Simulation summary

With r2SCAN+rVV10, we obtain for Sc3Br7Cl in Cm, #8 a Bader partial charge averaged over Sc sites of 1.82 e, a Bader partial charge averaged over Br sites of -0.67 e and a Bader partial charge averaged over Cl sites of -0.76 e. With r²SCAN, we obtain for Al8LaSr3 in R3m, #160 a Bader partial charge averaged over Sr sites of 1.20 e, a Bader partial charge averaged over La sites of 1.13 e and a Bader partial charge averaged over Al sites of -0.59 e. With r²SCAN, we obtain for Sn5Pd2La4 in C2/m, #12 a Bader partial charge averaged over La sites of 1.41 e, a Bader partial charge averaged over Pd sites of -0.97 e and a Bader partial charge averaged over Sn sites of -0.74 e. Calculations on Co3O5F in Pmn21 with r2SCAN+U yield a Bader partial charge averaged over Co sites of 1.66 e, a Bader partial charge averaged over O sites of -0.86 e and a Bader partial charge averaged over F sites of -0.67 e. Calculations on orthorhombic Cu3LaBa2O7 with r²SCAN yield a Bader partial charge averaged over Ba sites of 1.56 e, a Bader partial charge averaged over La sites of 2.12 e, a Bader partial charge averaged over Cu sites of 1.11 e and a Bader partial charge averaged over O sites of -1.22 e. With r²SCAN, we obtain for InZnIr2 in P4/mmm, #123 a Bader partial charge averaged over Ir sites of -0.77 e, a Bader partial charge averaged over Zn sites of 0.62 e and a Bader partial charge averaged over In sites of 0.92 e. Calculations on Al2NiZr6 in P-62m, #189 with r²SCAN yield a Bader partial charge averaged over Zr sites of 0.83 e, a Bader partial charge averaged over Ni sites of -2.04 e and a Bader partial charge averaged over Al sites of -1.46 e. With r²SCAN, we obtain for MgHf3Pd4 in P4/mmm a Bader partial charge averaged over Mg sites of 1.58 e, a Bader partial charge averaged over Hf sites of 1.65 e and a Bader partial charge averaged over Pd sites of -1.63 e. With r2SCAN+rVV10, we obtain for Gd3UO4Br4 in Amm2 a Bader partial charge averaged over Gd sites of 2.10 e, a Bader partial charge averaged over U sites of 2.12 e, a Bader partial charge averaged over O sites of -1.35 e and a Bader partial charge averaged over Br sites of -0.75 e. Calculations on BiAsO3 in P21/c with r²SCAN yield a Bader partial charge averaged over Bi sites of 1.96 e, a Bader partial charge averaged over As sites of 1.74 e and a Bader partial charge averaged over O sites of -1.24 e. Calculations on Al3Pt4MgY2 in P-4m2, #115 with r²SCAN yield a Bader partial charge averaged over Y sites of 1.82 e, a Bader partial charge averaged over Mg sites of 1.57 e, a Bader partial charge averaged over Pt sites of -2.63 e and a Bader partial charge averaged over Al sites of 1.77 e. Calculations on InAg3Ca3 in C2/m, #12 with r²SCAN yield a Bader partial charge averaged over Ca sites of 1.37 e, a Bader partial charge averaged over Ag sites of -1.23 e and a Bader partial charge averaged over In sites of -0.41 e. Calculations on Mg3Sc4Th in P4/mmm, #123 with r²SCAN yield a Bader partial charge averaged over Th sites of -1.15 e, a Bader partial charge averaged over Sc sites of 0.91 e and a Bader partial charge averaged over Mg sites of -0.82 e. Calculations on GaRhFeHf in F-43m, #216 with r²SCAN yield a Bader partial charge averaged over Hf sites of 1.56 e, a Bader partial charge averaged over Fe sites of -0.39 e, a Bader partial charge averaged over Rh sites of -1.29 e and a Bader partial charge averaged over Ga sites of 0.11 e. Calculations on USr3O6 in P2_1/c, #14 with r²SCAN yield a Bader partial charge averaged over Sr sites of 1.61 e, a Bader partial charge averaged over U sites of 2.93 e and a Bader partial charge averaged over O sites of -1.30 e. With r²SCAN, we obtain for Gd5Tc2O12 in C2/m a Bader partial charge averaged over Gd sites of 2.17 e, a Bader partial charge averaged over Tc sites of 2.13 e and a Bader partial charge averaged over O sites of -1.26 e. With r2SCAN+rVV10, we obtain for La5SnTe4 in I4/m a Bader partial charge averaged over La sites of 1.51 e, a Bader partial charge averaged over Sn sites of -1.84 e and a Bader partial charge averaged over Te sites of -1.43 e. Calculations on Ba2CmMoO6 in P-1, #2 with r2SCAN+U yield a Bader partial charge averaged over Ba sites of 1.58 e, an average QTAIM charge on Cm of 2.06 e, a Bader partial charge averaged over Mo sites of 2.65 e and a Bader partial charge averaged over O sites of -1.31 e. With r2SCAN+rVV10, we obtain for CsAtCl6 in R-3m, #166 a Bader partial charge averaged over Cs sites of 0.89 e, a Bader partial charge averaged over At sites of 2.12 e and a Bader partial charge averaged over Cl sites of -0.50 e. With r2SCAN+rVV10, we obtain for BiIn2Ba in Cmcm, #63 a Bader partial charge averaged over Ba sites of 1.29 e, a Bader partial charge averaged over In sites of -0.26 e and a Bader partial charge averaged over Bi sites of -0.78 e. Calculations on Ga2Cu3Ca in Cmcm, #63 with r²SCAN yield a Bader partial charge averaged over Ca sites of 1.42 e, a Bader partial charge averaged over Cu sites of -0.41 e and a Bader partial charge averaged over Ga sites of -0.09 e. With r²SCAN, we obtain for MgTeO4 in Pbcn a Bader partial charge averaged over Mg sites of 1.78 e, a Bader partial charge averaged over Te sites of 3.40 e and a Bader partial charge averaged over O sites of -1.30 e. Calculations on ZnPt9Cr2 in P4/mmm, #123 with r²SCAN yield a Bader partial charge averaged over Cr sites of 1.19 e, a Bader partial charge averaged over Pt sites of -0.35 e and a Bader partial charge averaged over Zn sites of 0.79 e. With r²SCAN, we obtain for Sr2SF2 in P-3m1 a Bader partial charge averaged over Sr sites of 1.62 e, a Bader partial charge averaged over S sites of -1.50 e and a Bader partial charge averaged over F sites of -0.87 e. Calculations on Sn3Fe2Mn in Cmmm, #65 with r²SCAN yield a Bader partial charge averaged over Mn sites of 0.31 e, a Bader partial charge averaged over Fe sites of -0.02 e and a Bader partial charge averaged over Sn sites of -0.09 e. Calculations on Al3GaZn3 in P6_3/m, #176 with r²SCAN yield a Bader partial charge averaged over Zn sites of -0.26 e, a Bader partial charge averaged over Ga sites of -0.66 e and a Bader partial charge averaged over Al sites of 0.48 e. Calculations on AlAu3Ba2Ge4 in P-4m2, #115 with r²SCAN yield a Bader partial charge averaged over Ba sites of 1.29 e, a Bader partial charge averaged over Au sites of -0.88 e, a Bader partial charge averaged over Al sites of 1.24 e and a Bader partial charge averaged over Ge sites of -0.30 e. With r²SCAN, we obtain for SnInPt6 in P4/mmm, #123 a Bader partial charge averaged over Pt sites of -0.40 e, a Bader partial charge averaged over In sites of 1.13 e and a Bader partial charge averaged over Sn sites of 1.25 e. Calculations on Cu4Tb3Si4 in Immm, #71 with r²SCAN yield a Bader partial charge averaged over Tb sites of 1.53 e, a Bader partial charge averaged over Cu sites of -0.30 e and a Bader partial charge averaged over Si sites of -0.84 e. With r2SCAN+U, we obtain for Co2CaO4 in I4_1/a, #88 a Bader partial charge averaged over Ca sites of 1.62 e, a Bader partial charge averaged over Co sites of 1.46 e and a Bader partial charge averaged over O sites of -1.14 e. Calculations on HfGe in Fm-3m, #225 with r²SCAN yield a Bader partial charge averaged over Hf sites of 1.62 e and a Bader partial charge averaged over Ge sites of -1.62 e. With r²SCAN, we obtain for CuNaRbF6 in Ima2, #46 a Bader partial charge averaged over Rb sites of 0.93 e, a Bader partial charge averaged over Na sites of 0.91 e, a Bader partial charge averaged over Cu sites of 1.81 e and a Bader partial charge averaged over F sites of -0.61 e.